When TiWS2Se2 (space group P-3m1) (at 6 GPa) is calculated with rev-vdW-DF2, the lowest zone-center optical phonon frequency (negative if imaginary) is 50.96 1/cm.
When MnHgSe2 (space group R-3m, rhombohedral) is calculated with r2SCAN, the lowest zone-center optical phonon frequency (negative if imaginary) is 11.48 1/cm.
We ran PBEsol on B2NP (space group P-4m2, tetragonal) (+0.8% isotropic strain within the (001) plane) and found that its lowest zone-center optical phonon frequency (negative if imaginary) is 399.8 1/cm, its mean κ_lat (T = 300 K) is 96.98 W/m·K, its phonon thermal conductivity κph in the plane normal to c at 300 K is 98.89 W/m·K, its c-axis κ_lat at 300 K is 93.17 W/m·K and its orientation-averaged phonon thermal conductivity at 300 K for isotopically pure material is 102.4 W/m·K.
When AgCuZnSiTe4 (space group I-4, tetragonal) is calculated with HSE06, the lowest zone-center optical phonon frequency (negative if imaginary) is 45.33 1/cm.
We ran MACE-MPA-0 (machine-learned potential) on HgZn4Te5 (space group R3m, rhombohedral) (uniaxial [1-100] strain of +3%) and found that its lowest zone-center optical phonon frequency (negative if imaginary) is 22.71 1/cm.
We ran MACE-MPA-0 (machine-learned potential) on RhPtAl2 (space group Pmmm) and found that its lowest zone-center optical phonon frequency (negative if imaginary) is 76.45 1/cm.
We ran PBEsol on orthorhombic WP (-1% isotropic strain within the (010) plane) and found that its lowest zone-center optical phonon frequency (negative if imaginary) is 131.4 1/cm.
When SnSi11 (space group P-4m2, tetragonal) is calculated with GFN1-xTB (tight binding), the lowest zone-center optical phonon frequency (negative if imaginary) is 50.86 1/cm.